{"formula": "tetragonal ordered InP₀.₅As₀.₅", "sg": "P4/mmm", "case": "selenium on the arsenic site (Se_As), 1 of 8 replaced", "xc": "HSE06", "energy of substitution [eV]": -1.30}
{"formula": "CuInTe2", "sg": "I-42d", "case": "Ga substituting for In, 1 in 8", "xc": "r²SCAN+SOC", "remark": "doubtful: it includes the strain energy of another functional's geometry", "energy of substitution [eV]": 0.17}
{"formula": "α-vanadium(V) oxide", "case": "iridium on the vanadium site (Ir_V), 1 of 8 replaced", "xc": "HSE06", "energy of substitution [eV]": 7.33}
{"formula": "monoclinic AgAlSe₂O₈", "sg": "C2/m", "case": "sulfur on the selenium site (S_Se), 1 of 8 replaced", "xc": "PBEsol", "energy of substitution [eV]": -3.19}
{"formula": "orthorhombic intermetallic LaPtPdGa₂", "sg": "Cmme", "case": "silver on the platinum site (Ag_Pt), 1 of 6 replaced", "xc": "MACE-MPA-0 (machine-learned potential)", "remark": "doubtful", "energy of substitution [eV]": 1.77}
{"formula": "tetragonal intermetallic CaCuBi", "sg": "P4/nmm", "case": "antimony on the bismuth site (Sb_Bi), 1 of 8 replaced", "xc": "MACE-MPA-0 (machine-learned potential)", "energy of substitution [eV]": -0.51}
{"formula": "yuanjiangite (AuSn)", "case": "vanadium on the gold site, 1 of 16 replaced", "xc": "PBEsol", "energy of substitution [eV]": 1.19}
{"formula": "orthorhombic lanthanum tin oxide La₅Sn₃O", "sg": "Fmmm", "case": "chlorine on the oxygen site (Cl_O), 1 of 4 replaced", "xc": "r2SCAN", "remark": "doubtful", "energy of substitution [eV]": 3.51}
{"formula": "PbCdSeTe", "sg": "R3m", "case": "S substituting for Te, 1 in 7", "xc": "PET-OMAD-S (machine-learned potential)", "energy of substitution [eV]": -0.27}
{"formula": "In7AlP4As4", "sg": "Cm", "case": "Se substituting for P (site 2 of 4), 1 in 12", "xc": "MACE-MPA-0 (machine-learned potential)", "energy of substitution [eV]": -0.35}
{"formula": "In2S2Te", "sg": "I41md", "case": "P substituting for S, 1 in 12", "xc": "r²SCAN+D3(BJ)-ATM", "remark": "doubtful: it includes the strain energy of another functional's geometry", "energy of substitution [eV]": 2.41}
{"formula": "rhombohedral intermetallic Ta₄W₃", "sg": "R-3m", "case": "hafnium on the tantalum site (Hf_Ta) (next to 4 Ta and 4 W), 1 of 16 replaced", "xc": "AM05", "remark": "doubtful: it includes the strain energy of another functional's geometry", "energy of substitution [eV]": 0.59}